Computed values

At the RPBE//rev-vdW-DF2 level, the bond-breaking step that turns adsorbed Hf(NH$_3$)Cl into adsorbed Hf(NH$_2$)Cl plus hydrogen adatom on Hf/N-terminated HfN(100) (remark: the barrier may be too low, as DFT didn't follow the whole path) shows an activation barrier relative to the adsorbed reactant of 0.39 eV.
According to DFT (r2SCAN), an aluminum–lanthanum defect pair (Al$_\text{Hf}$–La$_\text{Hf}$) in ZrHfO$_4$ in Pc (defect with net charge -2 in the polar orthorhombic polymorph, (001) planes occupied alternately by hafnium and zirconium) has a Q_O (Bader, single atom at r = 3.4 Å from the defect centre) of -1.31 e, a Bader charge of one O atom 3.5 Å from the defect center (lower value of the 2 types at that distance) of -1.45 e, an O QTAIM charge (single atom, 3.5 Å from the defect centre, higher-valued of 2 site types there) of -1.30 e, a Q_O (Bader, single atom at r = 3.8 Å from the defect centre) of -1.33 e, an average Bader charge of 2 O atoms 4.0 Å from the defect center of -1.34 e and a Q_O (Bader, single atom at r = 4.1 Å from the defect centre) of -1.32 e.
According to PBEsol on rescaled r²SCAN geometries, the V_Al–B complex in Al$_3$Nb in I4/mmm (symmetry-distinct Al site of lowest energy, 4 B–Nb and 8 B–Al contacts) (remark: not checked against measurements) has a ZPE-uncorrected E$_{bind}$(B_i–vacancy) with attraction taken as positive of 2.06 eV and a trapping energy of interstitial boron at the vacancy (positive if trapping is favourable, including r2SCAN zero-point energy) of 2.14 eV.
At the r²SCAN+rVV10 level, the band of the rock of CH3 bonded to C (mixed with the twist of CH2 bonded to C and Zn; wag of CH2 bonded to C and Zn; the lower in wavenumber of 2 such; 2 modes per cell) at the reacting site after the step O-SiMe3* + ZnEt2 → O-ZnEt* + SiMe3Et (earlier: SiMe3(NMe2) binds at O-H and loses NMe2 as HNMe2) on hydroxylated α-Al$_2$O$_3$(0001) slab bearing 15.3 bridging OH per square nanometer of surface (simulation cell of 1.4 nm²) (remark: such values missed their lab check in r2SCAN+rVV10; the product may have lower forms) shows a harmonic freq. (intensity-weighted avg.) of 940 cm⁻¹ and a harmonic frequency of the deuterated isotopologue (D replacing H) of 685 cm⁻¹.